Relaxed structures from a DFT study of an As vacancy near the interface of Al2O3 on In0.5Ga0.5As(110)

They can include metastable forms and reference structures, such as a clean host or a free molecule. Learned potentials proposed many of the starting structures, and made any amorphous part.

A periodic cell (Al60As53Ga30H4In24O90, charge -1), relaxed in r2SCAN:
261
Lattice="11.849 0 0 0 12.4576 0 0.4713 -0.3127 30.4117" pbc="T T T"
As 1.603 4.157 0.209
As 1.598 8.284 0.214
As 7.362 8.298 0.184
As 1.611 0.017 0.347
As 7.803 4.183 0.446
Ga 3.048 6.227 0.509
Ga 9.064 1.942 0.666
Ga 8.9 6.486 0.664
Ga 8.938 10.07 0.725
As 7.713 12.324 0.825
Ga 2.716 2.132 0.934
Ga 2.702 10.34 0.881
H 8.513 12.328 2.111
In 0.196 4.167 2.435
In 6.086 4.21 2.515
In 0.25 8.269 2.471
In 6.041 8.256 2.473
In 0.147 12.403 2.538
As 4.401 6.214 2.59
As 10.412 6.245 2.589
In 5.815 -0.006 2.732
As 10.453 2.07 2.674
As 4.416 2.168 2.69
As 4.383 10.301 2.662
As 10.416 10.29 2.668
As 7.621 4.149 4.649
As 7.592 8.291 4.609
As 1.692 -0.012 4.679
As 7.557 -0.005 4.72
Ga 8.963 2.065 4.701
As 1.648 4.171 4.665
Ga 3.087 6.208 4.674
Ga 8.992 6.233 4.661
As 1.7 8.278 4.663
Ga 8.953 10.366 4.687
Ga 3.022 2.107 4.778
Ga 3.048 10.361 4.761
As 4.429 6.211 6.722
In 6.014 8.294 6.723
In 11.893 8.31 6.712
In 11.923 -0.001 6.751
As 10.312 2.067 6.786
In 6.023 4.131 6.756
In 11.901 4.15 6.774
As 10.305 6.224 6.752
As 4.431 10.387 6.806
As 10.288 10.398 6.758
In 6.017 0.039 6.86
As 4.375 2.086 6.857
Ga 3.02 6.191 8.739
As 1.642 -0.018 8.848
Ga 8.954 6.201 8.846
As 1.632 8.279 8.788
As 7.601 8.294 8.81
Ga 2.999 10.351 8.843
Ga 8.892 10.423 8.827
Ga 2.974 2.091 8.944
Ga 9.042 2.136 8.945
As 7.569 4.134 8.877
As 1.612 4.157 8.891
As 7.571 0.089 8.97
As 4.356 6.184 10.787
In 11.819 8.352 10.843
In 11.859 0.056 10.917
In 5.895 4.07 10.937
As 10.319 6.188 10.91
In 5.976 8.233 10.876
As 4.41 10.338 10.878
As 10.235 10.43 10.869
In 5.841 0.072 11.014
As 10.492 2.299 11.012
As 4.144 2.112 11.142
In 0.513 4.507 11.322
Ga 2.65 6.068 12.579
Ga 8.939 1.993 12.948
As 1.623 8.293 12.865
Ga 8.763 10.313 12.865
As 1.686 12.279 12.944
As 7.477 4.03 13.033
Ga 8.921 6.072 12.959
As 7.517 8.142 12.987
Ga 3.1 10.262 12.963
As 7.469 -0.035 13.054
Ga 2.683 2.056 13.343
In 0.597 3.649 14.629
As 10.507 5.771 14.835
As 4.067 5.99 14.761
In 11.728 8.068 14.794
As 10.146 10.124 14.839
In 11.729 12.163 14.787
As 10.451 1.946 14.906
In 5.849 8.001 15.037
In 5.782 3.988 15.102
As 4.433 10.215 15.072
As 4.319 1.815 15.251
In 6.157 -0.14 15.389
Ga 2.484 6.266 16.638
Ga 2.68 9.837 16.767
As 7.805 3.801 16.888
Ga 9.067 5.912 16.895
Ga 8.892 10.182 16.953
As 1.503 12.106 16.968
Ga 9.419 1.795 17.122
Ga 2.724 1.941 17.112
As 7.57 7.933 17.121
As 0.995 8.108 17.084
As 1.366 4.068 17.236
As 7.812 -0.075 17.446
O 3.555 6.605 18.195
H 3.471 9.432 18.18
O 10.432 9.96 18.201
H 7.246 3.868 18.297
O 10.59 2.627 18.431
Al 11.453 11.364 18.542
O 9.927 5.46 18.767
O 3.43 1.404 18.904
Al 11.18 4.229 18.944
O 10.557 0.239 19.07
O 5.017 4.068 19.082
Al 2.193 0.068 19.339
Al 3.839 5.32 19.349
Al 3.904 7.952 19.331
O 5.306 9.058 19.536
Al 7.152 8.472 19.579
O 8.111 9.934 19.555
Al 9.863 9.22 19.735
O 0.895 11.101 19.725
O 8.897 7.73 19.836
Al 11.142 1.636 19.915
Al 4.07 2.692 19.961
O 6.314 11.585 20.044
O 1.137 1.306 20.236
O 2.84 4.091 20.186
Al 9.051 6.075 20.191
O 3.305 11.243 20.22
Al 6.292 4.04 20.331
O 2.38 8.351 20.315
O 5.976 2.311 20.408
O 0.818 5.743 20.434
O 4.598 6.588 20.355
Al 4.962 10.591 20.361
O 7.393 5.423 20.463
O 10.965 3.565 20.649
Al 1.982 10.063 20.556
Al 6.381 0.676 20.75
O 11.397 8.564 20.671
Al 8.253 11.184 20.75
Al 0.88 7.409 20.89
O 10.003 10.63 20.915
O 8.109 0.532 21.093
O 6.795 7.964 21.356
Al 1.726 4.635 21.452
Al 5.95 6.376 21.504
O 3.584 2.133 21.64
O 10.705 1.185 21.683
Al 1.883 1.792 21.751
O 5.471 4.555 21.838
O 9.892 5.941 21.811
Al 11.236 9.958 21.97
O 5.308 0.413 22.078
O 5.023 10.173 22.127
Al 9.052 1.416 22.228
Al 10.281 4.205 22.165
O 1.271 9.978 22.168
O 7.758 10.5 22.381
O 1.177 3.213 22.474
Al 6.512 9.238 22.534
O 8.799 3.159 22.586
O 2.68 5.436 22.709
O 0.634 7.1 22.721
O 1.464 0.518 22.94
Al 11.517 0.421 23.046
Al 4.865 1.975 22.962
Al 10.689 7.161 22.966
O 5.212 6.645 23.085
O 10.504 8.881 23.209
Al 4.819 11.611 23.248
Al 4.387 5.052 23.294
O 11.119 11.249 23.328
O 8.975 0.445 23.713
O 11.178 4.396 23.673
Al 2.016 9.671 23.73
O 2.942 8.191 23.843
O 6.505 1.993 23.869
Al 2.013 6.628 23.891
Al 8 11.38 23.921
O 4.331 3.431 24.001
O 4.135 0.756 24.144
Al 7.655 3.332 24.085
O 3.255 10.913 24.144
O 6.203 8.728 24.175
O 6.309 11.71 24.217
O 11.225 1.574 24.347
Al 0.508 3.011 24.256
Al 4.586 7.66 24.379
Al 2.393 0.58 24.465
O 6.947 4.77 24.639
O 10.156 6.701 24.589
Al 10.776 10.044 24.602
O 2.105 2.26 24.932
O 3.688 6.034 24.892
O 0.757 9.687 24.937
O 8.911 10.292 24.953
Al 9.556 1.3 25.219
Al 11.271 5.346 25.225
Al 6.079 0.722 25.253
O 8.873 2.948 25.333
O 0.96 6.397 25.375
Al 3.741 2.812 25.538
O 12.12 3.85 25.824
Al 6.602 8.525 25.897
O 2.095 -0.169 26.031
O 7.767 0.526 25.974
Al 3.36 11.047 25.978
O 7.572 7.024 26.066
Al 9.325 7.047 26.132
O 4.869 8.192 26.111
O 5.054 1.823 26.323
Al 6.891 5.329 26.275
O 4.961 11.47 26.329
O 10.819 10.335 26.381
Al 3.835 5.629 26.627
O 3.036 4.007 26.708
O 10.257 5.671 26.747
O 2.566 9.735 26.846
Al 0.7 9.96 26.779
Al 9.027 10.12 26.778
O 10.143 1.45 26.872
O 7.183 9.837 26.922
Al 9.032 3.067 27.143
O 5.422 5.454 27.09
Al 1.226 6.829 27.118
Al 1.358 3.686 27.206
O 9.496 8.384 27.271
O 2.943 6.98 27.417
O 7.779 4.326 27.466
Al 3.791 8.58 27.505
O 12.193 8.284 27.585
Al 7.955 0.367 27.734
Al 5.799 10.744 27.698
Al 1.795 0.351 27.798
O 0.983 2.006 27.811
O 0.792 5.279 27.933
O 0.543 11.485 27.965
O 9.115 11.493 27.973
Al 4.991 1.229 28.074
O 6.32 -0.103 28.303
O 3.422 0.574 28.259
Al 11.125 1.882 28.254
O 8.094 2.016 28.282
O 10.44 3.532 28.317
Al 10.904 5.23 28.341
O 4.798 9.573 28.486
Al 10.702 8.269 28.618
Al 6.989 3.347 28.837
Al 10.762 11.504 28.785
O 5.467 2.599 28.999
O 10.537 6.62 29.349
O 10.723 0.731 29.508
O 10.604 9.832 29.49
H 4.571 5.909 29.756

A periodic cell (Al60As53Ga30H4In24O90, charge -3), relaxed in r2SCAN:
261
Lattice="11.849 0 0 0 12.4576 0 0.4713 -0.3127 30.4117" pbc="T T T"
As 1.548 4.093 0.203
As 1.538 8.213 0.219
As 7.327 8.264 0.165
As 1.549 12.399 0.347
As 7.769 4.169 0.455
Ga 2.995 6.159 0.529
Ga 9.03 1.926 0.647
Ga 8.867 6.462 0.663
Ga 8.896 10.051 0.707
As 7.674 12.298 0.794
Ga 2.65 2.057 0.925
Ga 2.651 10.267 0.876
H 8.463 12.311 2.086
In 0.138 4.104 2.431
In 6.024 4.146 2.515
In 0.186 8.201 2.48
In 5.992 8.184 2.462
In 0.074 12.333 2.536
As 4.339 6.147 2.614
As 10.352 6.181 2.589
As 4.323 10.224 2.649
As 10.392 2.008 2.661
As 4.358 2.091 2.662
As 10.346 10.22 2.666
In 5.761 12.374 2.709
As 7.542 4.064 4.65
As 7.51 8.195 4.617
Ga 8.89 1.978 4.683
As 1.575 4.081 4.654
Ga 3.016 6.114 4.715
Ga 8.925 6.144 4.668
As 1.621 8.179 4.667
Ga 2.953 10.264 4.742
Ga 8.877 10.268 4.694
As 1.611 12.357 4.667
As 7.483 12.359 4.702
Ga 2.949 2.017 4.757
As 10.227 1.959 6.749
In 5.904 8.183 6.732
In 11.83 8.19 6.739
As 4.291 1.985 6.824
In 5.926 4.042 6.765
In 11.839 4.041 6.786
As 4.31 6.102 6.795
As 10.227 6.113 6.753
As 4.308 10.263 6.779
As 10.218 10.271 6.754
In 11.836 12.345 6.753
In 5.883 12.355 6.816
Ga 8.829 1.931 8.831
Ga 8.83 6.121 8.836
As 1.557 8.173 8.822
As 7.452 8.178 8.828
Ga 8.819 10.26 8.836
As 1.573 12.336 8.829
Ga 2.9 1.993 8.933
As 1.488 4.033 8.932
As 7.478 4.023 8.861
Ga 2.912 6.071 8.879
Ga 2.926 10.248 8.866
As 7.447 12.335 8.887
As 10.181 1.946 10.854
As 10.169 6.081 10.876
In 5.838 8.086 10.94
In 11.79 8.152 10.921
As 4.346 10.238 10.884
As 10.195 10.252 10.865
In 11.805 12.341 10.915
In 5.831 -0.056 11.006
In 5.841 3.998 10.963
As 4.188 6.039 10.978
As 4.173 1.976 11.053
In 11.799 4.016 11.164
As 1.616 8.193 12.932
Ga 8.733 10.279 12.879
As 1.663 12.224 12.919
Ga 8.914 1.938 13.01
As 7.446 3.988 13.041
Ga 8.857 6.069 13.011
As 7.462 8.138 12.995
Ga 3.016 10.199 12.972
As 7.428 -0.085 13.081
Ga 2.712 5.981 13.081
Ga 2.771 1.965 13.245
In 1.038 3.936 13.746
In 11.696 -0.122 14.763
As 10.666 2.252 14.757
As 10.476 5.787 14.835
In 11.663 8.097 14.827
As 10.176 10.223 14.826
As 4.281 6.095 15.013
In 5.926 8.113 15.144
As 4.407 10.249 15.08
In 5.799 3.961 15.15
As 4.339 1.792 15.251
In 6.165 -0.126 15.456
Ga 2.484 6.271 16.69
Ga 2.657 9.87 16.776
Ga 9.519 1.941 16.934
As 7.842 3.869 16.907
Ga 9.075 6.01 16.858
Ga 8.963 10.262 16.95
As 1.496 12.165 16.954
Ga 2.697 2.055 17.068
As 1.321 4.123 17.131
As 0.993 8.128 17.097
As 7.643 8.049 17.171
As 7.952 0.032 17.42
H 3.456 9.48 18.217
O 10.48 10.013 18.229
O 3.528 6.682 18.258
O 10.618 2.642 18.398
H 7.352 3.802 18.35
Al 11.493 11.429 18.54
O 9.967 5.5 18.764
O 3.458 1.461 18.888
Al 11.22 4.251 18.86
O 5.037 4.137 19.074
O 10.582 0.251 19.157
Al 2.228 0.135 19.303
Al 3.844 5.376 19.36
Al 3.932 8.014 19.363
Al 7.191 8.534 19.595
O 5.338 9.116 19.567
O 8.146 9.995 19.591
O 0.94 11.152 19.719
Al 9.901 9.277 19.75
Al 11.173 1.691 19.895
Al 4.098 2.743 19.936
O 8.94 7.787 19.88
O 6.336 11.659 20.009
O 1.17 1.356 20.228
O 2.887 4.135 20.225
Al 9.101 6.122 20.175
O 3.344 11.321 20.237
Al 6.324 4.106 20.301
O 6.008 2.376 20.397
O 4.638 6.635 20.376
O 2.431 8.424 20.374
Al 4.996 10.662 20.358
O 7.43 5.486 20.469
O 0.883 5.821 20.493
O 11.019 3.607 20.611
Al 2.027 10.14 20.564
Al 6.426 0.742 20.717
O 11.432 8.61 20.709
Al 8.313 11.253 20.759
Al 0.936 7.481 20.919
O 10.037 10.673 20.954
O 8.147 0.593 21.093
O 6.829 8.021 21.379
Al 1.767 4.681 21.467
Al 5.997 6.425 21.509
O 3.627 2.162 21.627
O 10.751 1.257 21.698
Al 1.924 1.832 21.733
O 5.521 4.597 21.845
O 9.943 5.984 21.808
Al 11.273 10.003 21.987
O 5.396 0.478 22.085
Al 10.351 4.25 22.129
O 5.061 10.25 22.136
Al 9.097 1.475 22.22
O 1.3 10.048 22.178
O 7.78 10.574 22.394
O 1.226 3.247 22.481
Al 6.542 9.303 22.538
O 8.855 3.219 22.576
O 2.713 5.478 22.736
O 0.678 7.179 22.761
O 1.503 0.56 22.931
Al 4.908 2.038 22.933
Al 11.561 0.467 23.038
Al 10.727 7.212 22.957
O 5.255 6.685 23.099
O 10.53 8.93 23.231
Al 4.866 11.687 23.25
Al 4.425 5.095 23.285
O 11.151 11.302 23.351
O 9.004 0.507 23.711
O 11.227 4.432 23.661
Al 2.044 9.717 23.727
O 6.557 2.079 23.86
Al 2.05 6.677 23.908
O 2.983 8.245 23.863
Al 8.031 11.443 23.929
O 4.368 3.477 24
O 4.174 0.815 24.119
Al 7.725 3.407 24.062
O 3.267 10.98 24.14
Al 0.555 3.044 24.246
O 6.229 8.787 24.183
O 6.34 11.783 24.252
O 11.272 1.61 24.352
Al 4.623 7.699 24.386
Al 2.438 0.594 24.452
O 7.003 4.826 24.639
O 10.194 6.734 24.583
Al 10.803 10.091 24.611
O 2.14 2.278 24.935
O 3.724 6.079 24.904
O 0.792 9.734 24.945
O 8.935 10.353 24.966
Al 6.17 0.843 25.211
Al 9.611 1.355 25.209
Al 11.311 5.377 25.213
O 8.926 3.002 25.326
O 0.997 6.429 25.391
Al 3.769 2.834 25.522
O 12.161 3.882 25.816
Al 6.634 8.562 25.898
O 2.128 -0.138 26.033
O 7.814 0.597 25.97
Al 3.363 11.051 25.976
O 7.604 7.06 26.064
Al 9.36 7.07 26.123
O 4.907 8.21 26.125
O 5.084 1.836 26.306
Al 6.927 5.365 26.277
O 10.843 10.34 26.392
O 4.956 11.408 26.359
Al 3.87 5.652 26.629
O 3.07 4.028 26.704
O 10.291 5.692 26.738
Al 0.722 9.97 26.785
Al 9.052 10.14 26.784
O 10.179 1.49 26.868
O 2.583 9.741 26.86
O 7.215 9.855 26.943
Al 9.065 3.095 27.14
O 5.457 5.471 27.094
Al 1.26 6.849 27.134
Al 1.391 3.705 27.203
O 9.52 8.4 27.27
O 2.979 6.998 27.431
O 7.811 4.353 27.463
Al 3.826 8.598 27.514
O 12.215 8.298 27.591
Al 7.977 0.393 27.726
Al 5.815 10.742 27.72
Al 1.818 0.372 27.79
O 1.005 2.024 27.803
O 0.822 5.296 27.937
O 0.561 11.504 27.954
O 9.14 11.523 27.963
Al 5.011 1.238 28.057
O 6.342 -0.087 28.287
O 3.437 0.605 28.276
Al 11.15 1.907 28.261
O 8.12 2.041 28.275
O 10.463 3.557 28.323
Al 10.932 5.252 28.337
O 4.831 9.562 28.526
Al 10.722 8.278 28.622
Al 7.005 3.368 28.823
Al 10.783 11.519 28.785
O 5.485 2.619 28.961
O 10.543 6.631 29.345
O 10.734 0.744 29.5
O 10.604 9.844 29.484
H 4.523 5.846 29.778

A periodic cell (Al60As53Ga30H4In24O90, charge +1), relaxed in HSE06:
261
Lattice="11.849 0 0 0 12.4576 0 0.4713 -0.3127 30.4117" pbc="T T T"
As 1.668 4.139 0.177
As 1.664 8.227 0.196
As 7.379 8.253 0.21
As 1.662 12.44 0.309
As 7.832 4.128 0.431
Ga 3.131 6.188 0.504
Ga 9.094 1.899 0.658
Ga 8.919 6.445 0.679
Ga 8.968 10.016 0.742
Ga 2.762 10.3 0.831
As 7.774 12.271 0.84
Ga 2.79 2.104 0.868
H 8.602 12.281 2.113
In 0.265 4.127 2.398
In 0.316 8.212 2.444
In 6.156 4.161 2.51
In 6.095 8.206 2.498
In 0.211 12.354 2.498
As 10.531 2.026 2.634
As 4.502 2.114 2.615
As 4.479 6.158 2.599
As 10.479 6.194 2.572
As 10.497 10.236 2.644
As 4.452 10.256 2.615
In 5.883 12.396 2.709
As 1.731 4.108 4.627
As 7.714 4.101 4.624
As 1.788 8.213 4.626
As 7.681 8.234 4.607
As 1.778 12.388 4.625
Ga 3.111 2.048 4.678
Ga 9.055 2.013 4.655
Ga 3.167 6.143 4.674
Ga 9.086 6.18 4.651
Ga 3.127 10.299 4.701
Ga 9.043 10.31 4.659
As 7.652 12.397 4.674
In 0.184 -0.057 6.698
As 4.514 2.021 6.718
As 10.429 2.008 6.73
In 0.17 4.086 6.744
In 6.125 4.088 6.712
As 4.512 6.146 6.747
As 10.441 6.164 6.739
In 0.16 8.25 6.668
In 6.123 8.207 6.715
As 4.542 10.305 6.735
As 10.42 10.332 6.712
In 6.11 -0.051 6.784
As 1.765 -0.036 8.787
Ga 9.098 2.027 8.822
Ga 3.144 2.06 8.766
As 7.721 4.088 8.807
Ga 3.074 6.17 8.753
As 7.757 8.189 8.79
As 1.75 8.266 8.757
Ga 3.125 10.344 8.752
Ga 9.039 10.317 8.765
As 7.701 -0.038 8.861
As 1.729 4.091 8.883
Ga 9.163 6.103 8.865
In 11.971 -0.106 10.838
As 4.465 2.073 10.849
As 4.529 6.172 10.774
In 11.987 8.214 10.812
In 6.136 8.269 10.831
As 4.538 10.346 10.783
As 10.377 10.283 10.827
In 6.067 0.009 10.917
As 10.481 2.051 10.909
In 6.123 4.076 10.874
As 10.593 6.005 10.975
In 0.502 3.924 11.264
Ga 3.411 6.632 12.848
Ga 3.215 10.41 12.838
Ga 8.942 10.351 12.836
As 1.718 -0.095 12.903
Ga 9.04 2.049 12.923
In 2.719 2.384 12.864
Ga 9.082 6.143 12.933
As 1.742 8.375 12.889
As 7.636 0.012 13.008
As 7.651 4.114 13.005
As 7.676 8.203 12.951
As 4.63 10.43 14.843
In 11.884 -0.139 14.873
As 10.267 10.286 14.868
As 10.497 2.064 14.986
As 10.502 6.144 15.016
As 4.397 6.17 14.999
In 6.05 8.245 15.021
In 11.99 8.351 14.976
As 4.378 2.095 15.093
In 6.047 4.075 15.102
In 6.212 0.084 15.245
Ga 11.721 4.078 15.388
Ga 2.578 6.492 16.675
Ga 3.103 10.384 16.724
As 1.64 -0.068 16.91
Ga 8.896 10.286 16.919
Ga 2.819 2.05 17.006
As 7.924 3.839 16.984
Ga 9.021 6.026 17.033
As 1.437 4.284 17.213
As 7.575 8.075 17.166
As 1.448 8.573 17.155
As 7.782 0.02 17.4
Ga 9.626 1.752 17.356
H 4.083 10.54 17.961
H 7.117 4.028 18.252
O 3.525 6.593 18.335
O 10.293 10.008 18.283
O 10.83 2.849 18.48
O 3.366 1.471 18.891
O 9.938 5.555 18.875
O 10.464 0.513 19
O 4.959 4.06 19.148
Al 11.31 4.469 19.149
Al 10.942 11.357 19.211
Al 2.075 0.143 19.285
Al 3.787 5.282 19.443
Al 3.813 7.841 19.556
Al 7.002 8.446 19.617
O 5.119 9.017 19.553
Al 9.702 9.113 19.717
O 8.01 9.878 19.674
O 0.752 11.189 19.722
O 8.725 7.668 19.871
Al 11.157 1.834 19.98
Al 3.995 2.682 19.999
O 6.231 11.566 20.062
O 2.73 4.086 20.208
O 3.158 11.261 20.222
O 1.085 1.361 20.279
Al 8.957 6.039 20.271
O 2.248 8.351 20.331
Al 4.819 10.607 20.311
O 5.908 2.293 20.42
Al 6.214 4.008 20.412
O 0.657 5.682 20.385
O 7.313 5.384 20.542
O 4.495 6.518 20.519
Al 1.838 10.097 20.517
O 11.251 8.542 20.646
Al 6.278 0.668 20.77
O 10.901 3.606 20.763
O 10.035 10.745 20.755
Al 8.049 11.189 20.772
Al 0.74 7.384 20.887
O 8.01 0.515 21.109
O 6.657 7.951 21.383
Al 1.622 4.606 21.491
Al 5.902 6.324 21.608
O 10.634 1.178 21.677
O 3.517 2.155 21.677
Al 1.831 1.782 21.809
O 5.398 4.508 21.907
O 9.786 5.929 21.881
Al 11.148 9.944 21.968
O 5.189 0.405 22.072
O 1.156 9.952 22.139
O 4.94 10.181 22.086
Al 8.979 1.396 22.233
Al 10.163 4.196 22.264
O 7.723 10.474 22.396
O 1.106 3.199 22.52
Al 6.413 9.254 22.546
O 8.706 3.127 22.612
O 2.589 5.438 22.7
O 0.532 7.055 22.688
O 1.382 0.497 22.965
Al 4.786 1.96 23.006
Al 10.599 7.142 23.012
Al 11.433 0.414 23.056
O 5.163 6.585 23.174
O 10.399 8.87 23.172
Al 4.718 11.594 23.232
Al 4.284 5.024 23.338
O 11.009 11.232 23.286
O 8.913 0.423 23.708
O 11.099 4.383 23.728
Al 1.932 9.66 23.709
O 2.853 8.173 23.815
O 6.412 1.946 23.887
Al 1.931 6.612 23.909
O 4.244 3.41 24.043
Al 7.923 11.377 23.957
Al 7.556 3.276 24.122
O 3.177 10.885 24.129
O 4.051 0.724 24.159
O 6.097 8.726 24.173
O 6.22 11.674 24.173
Al 0.433 2.988 24.303
O 11.145 1.556 24.359
Al 4.488 7.645 24.397
Al 2.31 0.563 24.493
O 10.097 6.707 24.629
Al 10.69 10.031 24.592
O 6.902 4.737 24.654
O 3.554 6.019 24.897
O 0.666 9.679 24.902
O 8.842 10.264 24.949
O 2.031 2.236 24.957
Al 9.471 1.265 25.227
Al 5.957 0.634 25.282
Al 11.206 5.332 25.269
O 8.786 2.9 25.351
O 0.875 6.394 25.382
Al 3.667 2.784 25.58
O 7.691 0.441 25.947
O 12.062 3.835 25.857
Al 6.521 8.494 25.891
O 2.025 -0.205 26.04
Al 3.3 11.03 25.97
O 7.497 7.001 26.065
O 4.788 8.164 26.113
Al 9.244 7.024 26.161
O 4.988 1.797 26.335
Al 6.823 5.298 26.284
O 4.911 11.476 26.29
O 10.748 10.309 26.364
Al 3.748 5.609 26.631
O 2.964 3.984 26.733
O 10.17 5.641 26.761
O 2.496 9.709 26.81
Al 0.629 9.944 26.763
Al 8.96 10.089 26.778
O 10.06 1.399 26.872
O 7.11 9.809 26.903
O 5.34 5.433 27.055
Al 1.154 6.812 27.135
Al 8.956 3.04 27.153
Al 1.296 3.662 27.249
O 9.424 8.364 27.283
O 2.87 6.96 27.421
O 7.7 4.294 27.483
Al 3.708 8.563 27.505
O 12.128 8.272 27.576
Al 7.901 0.328 27.714
Al 5.736 10.73 27.672
Al 1.738 0.312 27.827
O 0.923 1.971 27.818
O 0.72 5.263 27.941
O 0.476 11.452 27.955
O 9.053 11.454 27.972
Al 4.942 1.204 28.081
O 3.376 0.541 28.232
Al 11.062 1.844 28.229
O 6.263 -0.132 28.284
O 8.02 1.975 28.265
O 10.381 3.495 28.299
Al 10.834 5.198 28.345
O 4.716 9.58 28.455
Al 10.644 8.245 28.614
Al 10.702 11.471 28.779
Al 6.938 3.302 28.862
O 5.417 2.555 29.031
O 10.503 6.596 29.345
O 10.685 0.7 29.492
O 10.572 9.803 29.482
H 4.682 5.876 29.77
